free-standing hexagonal BN monolayer with one B atom replaced by Y / dielectric-dependent range-separated hybrid r2SCAN (remark: such values missed their lab check) / (+1/0) level relative to the valence band maximum 0.67 eV / charge-state transition energy E(+1/0) on the absolute vacuum scale -7.18 eV
Mo_i in amorphous Zr2Al2O7, lowest-energy site per supercell, averaged over supercells / r2SCAN (remark: not checked against measurements; a learned potential made the glass) / (+5/+4) level relative to the valence band maximum 1.28 eV
B-Nb2O5 in C2/c, vanadium (V, which isn't a vacancy) on Nb's site / r2SCAN with HSE06 band edges (remark: less sure for a partly filled d or f shell; a charge may not be stable; the host's gap is unsure; this method missed its lab check) / (−2/−3) level relative to the valence band maximum 3.87 eV / (−2/−3) level's depth below the conduction band minimum 0.19 eV
β-Ga2O3, Re replacing Ga (Re_Ga), Ga site with 6 O ligands, mean bond length 2.00 Å, net spin moment 2 μB when the charge is +2 and 3 μB when it is +1 / HISS (remark: this method missed its lab check) / (+2/+1) level relative to the valence band maximum 2.18 eV / (+2/+1) level's depth below the conduction band minimum 3.21 eV
Si2N2O in Cmc21, Ni on Si's site, net spin 4 μB at charge 0 and 3 μB at charge -1 / HSE06 (remark: the spin is unsure) / (0/−1) level relative to the valence band maximum 1.09 eV / (0/−1) level's depth below the conduction band minimum 5.51 eV
wurtzite ZnO, P replacing O (P_O), spin-polarized, total moment 1 μB at charge state +6 and 0 μB at charge state +5 / DD-r2SCAN (remark: it has rearranged away from the named sites; the same atoms are lower as another defect; an unsure charge correction) / (+6/+5) level relative to the valence band maximum 0.64 eV / (+6/+5) level's depth below the conduction band minimum 2.71 eV
rhombohedral LaAlO3 in R-3c, Sr replacing La (Sr_La) / DD-RSH-CAM (remark: r2SCAN misplaces the host's 4f levels; a lower state may be missing; the host's gap may be too wide; this method missed its lab check) / (+1/−1) level relative to the valence band maximum 1.11 eV / (+1/−1) level's depth below the conduction band minimum 5.30 eV
ceria (CeO2), Ca replacing Ce (Ca_Ce) / DD-RSH-CAM (remark: r2SCAN misplaces the host's 4f levels) / (+2/+1) level relative to the valence band maximum 0.94 eV / (+2/+1) level's depth below the conduction band minimum 4.19 eV / (+1/−2) level relative to the valence band maximum 1.73 eV / (+1/−2) level's depth below the conduction band minimum 3.40 eV
Ga7AlAs8 in F-43m, Pt on Ga's site, an ordered alloy, on the 4a site with 4 As neighbours at a mean 2.46 Å / DD-RSH-CAM (remark: spin-orbit coupling matters here, and is left out; less sure for a partly filled d or f shell) / (+1/0) level relative to the valence band maximum 0.37 eV / (+1/0) level's depth below the conduction band minimum 1.34 eV / (0/−1) level relative to the valence band maximum 0.81 eV / (0/−1) level's depth below the conduction band minimum 0.90 eV / (−1/−2) level relative to the valence band maximum 1.30 eV / (−1/−2) level's depth below the conduction band minimum 0.40 eV
zinc-blende GaP, Hg replacing Ga (Hg_Ga), charge-state-specific ground-state geometry / r2SCAN (remark: not checked against measurements) / (0/−1) level relative to the valence band maximum 0.06 eV / pressure coefficient of the (0/-1) charge transition level with respect to the valence band edge -1 meV/GPa / pressure dependence of the (0/-1) level depth below E_C, d(E_C − E_T)/dP -18 meV/GPa
cubic Sc2O3, Re replacing Sc (Re_Sc), site 8a, first coordination shell 6 × O, average site–O distance 2.12 Å / DD-RSH-CAM (remark: spin-orbit coupling matters here, and is left out; less sure for a partly filled d or f shell; the host's gap may be too wide) / (+1/0) level relative to the valence band maximum 5.31 eV / (+1/0) level's depth below the conduction band minimum 1.97 eV / (0/−1) level relative to the valence band maximum 6.23 eV / (0/−1) level's depth below the conduction band minimum 1.05 eV / (−1/−2) level relative to the valence band maximum 6.50 eV / (−1/−2) level's depth below the conduction band minimum 0.77 eV
ordered Mg0.5Zn0.5O in Pmc21, interstitial Pd atom (Pd_i), atomically ordered alloy / r2SCAN with HSE06 band edges (remark: a lower state may be missing; less sure for a partly filled d or f shell; the host's gap may be too narrow) / (+1/0) level relative to the valence band maximum 2.02 eV / (+1/0) level's depth below the conduction band minimum 1.85 eV
hexagonal La2O3 in P-3m1, Pt on La's site / r2SCAN with HSE06 band edges (remark: spin-orbit coupling matters here, and is left out; less sure for a partly filled d or f shell; r2SCAN misplaces the host's 4f levels; the carriers may be the host's own; a charge may not be stable; the host's gap may be too narrow) / (+5/+4) level relative to the valence band maximum 0.55 eV / (+5/+4) level's depth below the conduction band minimum 4.74 eV
sphalerite ZnSe, antisite Se on the Zn sublattice (Se_Zn), spin-polarized, total moment 1 μB at charge state +1 and 0 μB at charge state 0 / HISS (remark: this method missed its lab check) / (+1/0) level relative to the valence band maximum 0.66 eV / (+1/0) level's depth below the conduction band minimum 2.20 eV
ordered Hf0.5Zr0.5O2 in Cmmm, Co replacing Hf (Co_Hf) / DD-RSH-CAM (remark: less sure for a partly filled d or f shell; this method missed its lab check) / (−1/−2) level relative to the valence band maximum 2.55 eV / (−1/−2) level's depth below the conduction band minimum 3.97 eV
Mg3CdTe4 in P-43m, interstitial O, an ordered alloy / r2SCAN+rVV10 with HSE06 band edges (remark: a lower state may be missing; spin-orbit coupling matters here, and is left out; the host's gap may be too narrow) / (+1/0) level relative to the valence band maximum 0.28 eV / (+1/0) level's depth below the conduction band minimum 2.48 eV / (0/−2) level relative to the valence band maximum 1.32 eV / (0/−2) level's depth below the conduction band minimum 1.43 eV
4H-SiC in P63mc, interstitial Ru atom (Ru_i), spin-polarized, total moment 0 μB at charge state +2 and 1 μB at charge state +1 / HSE06 / (+2/+1) level relative to the valence band maximum 2.10 eV / (+2/+1) level's depth below the conduction band minimum 1.04 eV
C-type Y2O3, Si–Al defect pair (Si_Y–Al_Y), charge-state-specific ground-state geometry / DD-r2SCAN (remark: its two charges lie on unlike sites or axes; not checked against measurements) / (+1/−1) level relative to the valence band maximum 5.66 eV / pressure coefficient of the (+1/-1) charge transition level with respect to the valence band edge 55 meV/GPa / pressure dependence of the (+1/-1) level depth below E_C, d(E_C − E_T)/dP -25 meV/GPa
baddeleyite-type HfO2, Cu–Al defect pair (Cu_i–Al_Hf), charge-state-specific ground-state geometry / HSE06 (remark: not checked against measurements) / (+1/0) level relative to the valence band maximum 2.86 eV / pressure coefficient of the (+1/0) charge transition level with respect to the valence band edge 2 meV/GPa / pressure dependence of the (+1/0) level depth below E_C, d(E_C − E_T)/dP -2 meV/GPa
P_Se in free-standing monolayer 2H-WSe2 under 4% biaxial tensile strain / r2SCAN+rVV10 (remark: such values missed their lab check) / (+1/0) level relative to the valence band maximum -0.25 eV / (+1/0) level's depth below the conduction band minimum 1.37 eV / charge-state transition energy E(+1/0) on the absolute vacuum scale -5.65 eV / (0/−1) level relative to the valence band maximum 0.58 eV / (0/−1) level's depth below the conduction band minimum 0.54 eV / charge-state transition energy E(0/-1) on the absolute vacuum scale -4.82 eV
alpha-Al2O3, Ge–Cl defect pair (Ge_Al–Cl_O), charge-state-specific ground-state geometry / r2SCAN (remark: not checked against measurements) / (0/−1) level relative to the valence band maximum 6.16 eV / pressure coefficient of the (0/-1) charge transition level with respect to the valence band edge 21 meV/GPa / pressure dependence of the (0/-1) level depth below E_C, d(E_C − E_T)/dP 29 meV/GPa
Si2CN4 in Aea2, Y replacing Si (Y_Si) / DD-RSH-CAM (remark: this method missed its lab check) / (0/−1) level relative to the valence band maximum 1.71 eV / (0/−1) level's depth below the conduction band minimum 5.74 eV
ordered Ga0.125Al0.875N in Cm, Ag replacing Ga (Ag_Ga), atomically ordered alloy / r2SCAN with HSE06 band edges + a polaron self-interaction correction (remark: less sure for a partly filled d or f shell; the host's gap may be too narrow) / (−1/−2) level relative to the valence band maximum 2.91 eV / (−1/−2) level's depth below the conduction band minimum 2.32 eV
ordered Mg0.125Zn0.875Se in F-43m, Al replacing Mg (Al_Mg), atomically ordered alloy / r2SCAN with HSE06 band edges + a hydrogenic model with r2SCAN's band mass (remark: the host's gap may be too narrow; this method missed its lab check) / (+1/0) level relative to the valence band maximum 2.47 eV / (+1/0) level's depth below the conduction band minimum 0.02 eV
C in Fd-3m, H–As defect pair (H_i–As_C), spin-polarized, total moment 0 μB at charge state +2 and 1 μB at charge state +1 / HISS (remark: the pair isn't bound at some charges; this method missed its lab check) / (+2/+1) level relative to the valence band maximum 0.92 eV / (+2/+1) level's depth below the conduction band minimum 5.10 eV
Al8SbAs7 in F-43m, Ti on Al's site, an ordered alloy, on the 16e site with 4 As neighbours at a mean 2.48 Å / DD-RSH-CAM (remark: less sure for a partly filled d or f shell; this method missed its lab check) / (0/−1) level relative to the valence band maximum 1.31 eV / (0/−1) level's depth below the conduction band minimum 0.48 eV
rutile GeO2, Nb replacing Ge (Nb_Ge), charge-state-specific ground-state geometry / r2SCAN (remark: not checked against measurements) / (+1/0) level relative to the valence band maximum 2.11 eV / pressure coefficient of the (+1/0) charge transition level with respect to the valence band edge 5 meV/GPa / pressure dependence of the (+1/0) level depth below E_C, d(E_C − E_T)/dP 46 meV/GPa
Pb2ZrTiO6 in R3m, Ag on Pb's site, on the 3a site with 9 O neighbours at a mean 2.77 Å / HSE06 (remark: less sure for a partly filled d or f shell; a charge may not be stable; the host's gap is unsure) / (+1/−1) level relative to the valence band maximum 0.64 eV / (+1/−1) level's depth below the conduction band minimum 3.28 eV / (−1/−2) level relative to the valence band maximum 3.31 eV / (−1/−2) level's depth below the conduction band minimum 0.61 eV
m-ZrO2, Se replacing O (Se_O), O site, CN = 3 (Zr), d_avg = 2.09 Å, M = 0 μB (q = +2), 1 μB (q = +1), metastable at q = +2 / r2SCAN (remark: it has rearranged away from the named sites; one charge is never the lowest (negative U); this method missed its lab check) / (+2/+1) level relative to the valence band maximum 1.82 eV / (+2/+1) level's depth below the conduction band minimum 2.34 eV
zinc-blende SiGe in F-43m, Au on Si's site, an ordered alloy, in its lowest form at each charge / r2SCAN (remark: the spin is unsure; not checked against measurements) / (0/−1) level relative to the valence band maximum 0.35 eV / pressure coefficient of the (0/-1) charge transition level with respect to the valence band edge 0 meV/GPa / pressure dependence of the (0/-1) level depth below E_C, d(E_C − E_T)/dP -17 meV/GPa
cubic GaSb, Se replacing Sb (Se_Sb) / DD-RSH-CAM (remark: an unsure finite-size correction; not converged with the cell's size; spin-orbit coupling matters here, and is left out; this method missed its lab check) / (+1/0) level relative to the valence band maximum 0.93 eV / (+1/0) level's depth below the conduction band minimum 0.09 eV; vs expt.: GaSb (phase not stated): defect level below the conduction band = 0.07 eV (for Se, 77 K, donor, electrical measurements)
Si_Se in free-standing monolayer 1T-ZrSe2 / r2SCAN+rVV10+SOC (remark: depends on the cell's size; such values missed their lab check) / (+1/0) level relative to the valence band maximum 0.54 eV / (+1/0) level's depth below the conduction band minimum 0.15 eV / charge-state transition energy E(+1/0) on the absolute vacuum scale -5.29 eV